DFT results

r2SCAN predicts that NiAl (Pm-3m, #221) (under (110)[1-10] shear, all other stress components relaxed) has an effective elastic constant of the slowest sound wave at shear strain γ = 35% of 33.8 GPa and an effective elastic constant of the slowest sound wave at shear strain γ = 45.5% of 0.2 GPa.

r2SCAN gives TiO2 (I41/amd) (anatase structure, in shear on (001) along [010], other stresses relaxed) an effective elastic constant of the slowest sound wave at shear strain γ = 14% of 16.2 GPa and an effective elastic constant of the slowest sound wave at shear strain γ = 17.5% of 16.0 GPa.

r2SCAN predicts that Ru (Fm-3m, #225) (shear plane (111), shear direction [11-2], constant isotropic confining pressure 4 GPa, all other stresses relaxed, stress and strain zeroed after pressurization) (remark: past the first instability in r2SCAN) has an effective elastic constant of the slowest sound wave at shear strain γ = 10.5% of 133.9 GPa, an effective elastic constant of the slowest sound wave at shear strain γ = 14% of 103.7 GPa and an effective elastic constant of the slowest sound wave at shear strain γ = 21% of 6.4 GPa.

r2SCAN gives Sn (I41/amd, #141) (β-Sn structure, uniaxial tension along [001], other stress components relaxed) a ρv² of the slowest elastic wave at 2.5% elongation of 5.4 GPa.

r2SCAN predicts that ZrN (Fm-3m) (under a constant hydrostatic pressure of 8 GPa, in tension along [111], other stresses relaxed, stress and strain counted from the hydrostatic state) (remark: past the first instability in r2SCAN) has a ρv² of the slowest elastic wave at 22.5% elongation of -3.1 GPa, a ρv² of the slowest elastic wave at 25% elongation of -30.1 GPa and a ρv² of the slowest elastic wave at 37.5% elongation of -127.0 GPa.

r2SCAN gives V (Im-3m, #229) (stretched along [100], otherwise unconstrained) (remark: past the first instability in r2SCAN) a ρv² of the slowest elastic wave at 7.5% elongation of -5.2 GPa, a ρv² of the slowest elastic wave at 10% elongation of -15.1 GPa and a ρv² of the slowest elastic wave at 15% elongation of -38.5 GPa.

r2SCAN predicts that TaAl3 (I4/mmm) (D022 structure, in tension along [101], other stresses relaxed) has a ρv² of the slowest elastic wave at 12.5% elongation of 21.8 GPa.

r2SCAN gives PtAl2 (Fm-3m) (fluorite-type structure, in compression along [111], other stresses relaxed) (remark: past the first instability in r2SCAN) a stiffness of the softest long-wavelength acoustic mode at 8% compressive strain of -2.1 GPa, a stiffness of the softest long-wavelength acoustic mode at 14% compressive strain of -33.2 GPa and a stiffness of the softest long-wavelength acoustic mode at 22% compressive strain of -64.0 GPa.

r2SCAN predicts that CdS (F-43m, #216) (under (111)[1-10] shear, all other stress components relaxed) has an effective elastic constant of the slowest sound wave at shear strain γ = 31.5% of 1.6 GPa.

r2SCAN predicts that SiC (P63mc, #186) (6H, relaxed (pure) shear in the (10-10)[-12-10] system) has an effective elastic constant of the slowest sound wave at shear strain γ = 24.5% of 45.0 GPa.

r2SCAN gives NiAl3 (Pnma, #62) (D0_11 (Fe3C-type), axes ordered c < a < b, [010] tensile loading, lateral stresses relaxed to zero) a ρv² of the slowest elastic wave at 7.5% elongation of 21.9 GPa and a ρv² of the slowest elastic wave at 10% elongation of 7.1 GPa.

r2SCAN predicts that TiN (Fm-3m, #225) (under (111)[11-2] shear, all other stress components relaxed) (remark: past the first instability in r2SCAN) has an effective elastic constant of the slowest sound wave at shear strain γ = 17.5% of 104.2 GPa, an effective elastic constant of the slowest sound wave at shear strain γ = 21% of 75.6 GPa, an effective elastic constant of the slowest sound wave at shear strain γ = 24.5% of 50.5 GPa and an effective elastic constant of the slowest sound wave at shear strain γ = 38.5% of -7.4 GPa.